Calculated properties

| compound | space group | system | functional | remark | result |
|---|---|---|---|---|---|
| tetragonal Co$_{2}$NbV | P4/mmm | - | N12 | - | density of states within about 0.2 eV of the Fermi level 1.276 states/eV per atom; mean Fermi velocity 2.174 10⁵ m/s; spin polarisation near the Fermi level 6.61 %; largest spin moment on one atom 0.111 μB |
| monoclinic CdMgO$_{6}$Zn$_{4}$ | Pm | V$_{O}^{0}$ (site 6 of 6), 24-atom cell | LDA+U | - | calculated widest gap near the Fermi level 1.325 eV; calculated gap between filled and empty levels 1.325 eV |
| tetragonal NdP$_{2}$Rh$_{2}$ | P4/nmm | - | hybrid DFT (HSE06) | - | density of states within about 0.2 eV of the Fermi level 0.313 states/eV per atom; spin polarisation near the Fermi level 1.15 %; largest spin moment on one atom 3.039 μB |
| Zr2PdNiCu2Ga2 | P-4m2 | neutral Zr vacancy, 32-atom cell | MS-PBEl | - | density of states within about 0.4 eV of the Fermi level 0.476 states/eV per atom |
| Ta3Nb2Fe | Cmmm | neutral Ta-on-Nb antisite, 24-atom cell | DFT (PBEsol) | - | density of states within about 0.4 eV of the Fermi level 0.935 states/eV per atom; spin polarisation near the Fermi level 3.13 %; largest spin moment on one atom 0.393 μB |
| rhombohedral Ag$_{2}$Al$_{7}$La$_{3}$ | R$\bar{3}$m | V$_{La}^{0}$ (20-fold site), 48-atom cell | DFT (PBEsol) | - | density of states within about 0.4 eV of the Fermi level 0.451 states/eV per atom |
| tetragonal N$_{5}$TiZr$_{4}$ | I4/m | (110)-oriented surface, 10.0 Å film | DFT (r2SCAN) | - | mean distance to the nearest neighbour 2.156 Å; distance between the film's outermost nuclei 8.950 Å; shortest distance between two atoms 2.087 Å |
| trigonal AsCNbTi | P$\bar{3}$m1 | Nb$_{As}^{0}$, 32-atom cell, from the pure elements | hybrid DFT (HSE06) | doubtful: it includes the strain energy of another functional's geometry | formation energy 4.10 eV |